First-principles data

r2SCAN+rVV10 gives a Si atom (bonded to 4 Cl, and to 2 O of the surface) of intact adsorbed SiCl4 on bare m-HfO2(001) surface (coverage 0.95 per nm²) (remark: the surface is metastable, as it has a lower form; at best metastable, as a reacted form is lower) a shortest Si–Cl bond of 2.15 Å, a longest Si–Cl bond of 2.34 Å, a shortest Si(adsorbate)–O(surface) bond length of 1.79 Å, a maximum bond length r_max(Si–O_surf) of 1.81 Å and a z − z(top heavy atom of the adsorbate-free surface) of 1.2 Å.